DFT results

RhAl₈ [I4/mmm]
functional: r2SCAN+SOC
V/N: 15.3 Å^3/atom

AuNiSb [F-43m], (110) surface, 4.2 Å film
functional: MACE-MPA-0 (machine-learned potential)
surface energy σ: 0.72 J/m²

NbIr [P4/mmm]
functional: r2SCAN
electronic DOS in a window of about ±0.4 eV centered on the Fermi energy: 0.788 states/eV per atom

Ta3Ru4Al [P4/mmm], Si substituting for Al, 1 in 4
functional: r2SCAN+SOC
electronic DOS in a window of about ±0.4 eV centered on the Fermi energy: 0.509 states/eV per atom

Y3PtIn5 [P-62m], (10-10) surface, 6.4 Å film
functional: r2SCAN
surface energy σ: 1.09 J/m²

Sb4Te3 [R-3m], Fe substituting for Sb (site 2 of 4), 1 in 32
functional: HISS
remark: doubtful: the moment doesn't fit the electron count, so bands are partly filled on this k-mesh
calculated energy gap between occupied and unoccupied states: 0.000 eV
net spin magnetic moment per cell: 4.5 μB
largest single-site spin moment (m_max): 3.649 μB

α-Sr₂VO₄ [I4/mmm], substitutional Cr on the vanadium site (Cr(V)), on 1 of 5 sublattice sites
functional: HSE06
net spin magnetic moment per cell: 6 μB
largest single-site spin moment (m_max): 2.750 μB

Ti₅Ir₆Zn [C2/m], neutral Zn antisite on the Ir site (ZnIr) (next to 4 Ir, 6 Ti and 2 Zn), 24-atom simulation cell
functional: HSE03
electronic DOS in a window of about ±0.4 eV centered on the Fermi energy: 0.498 states/eV per atom

BaCu₄P₂ [C2/m]
functional: MS0
electronic DOS in a window of about ±0.2 eV centered on the Fermi energy: 0.355 states/eV per atom

ordered ZnS₀.₆Se₀.₄ [Imm2], (100) facet, 5.8-Å-thick slab
functional: PET-MAD-S 1.6 (machine-learned potential)
surface energy σ: 0.52 J/m²

Co₈Fe₅RuNi₂ [Fmm2]
functional: HSE06
remark: doubtful: it includes the strain energy of another functional's geometry
ΔE_mix vs. P4̄m2 Co₄Fe₃Ni and P4̄m2 Co₄Ru₃Ni: 4.847 meV/atom

ScPd₇Ge₂, (100)-oriented film, approximately 8 Å thick, indexed in the unit cell of the ordered structure
functional: HSE12s
WF: 4.54 eV